Simulation summary

- GaAl5PAs5 (Pm), neutral interstitial F (F_i), 24-atom cell, μi = μi(pure element): PBE defect formation enthalpy ΔHf -2.20 eV
- MgZnO2 (R-3m), neutral F interstitial, 28-atom cell, from the pure elements: LDA defect formation enthalpy ΔHf 1.78 eV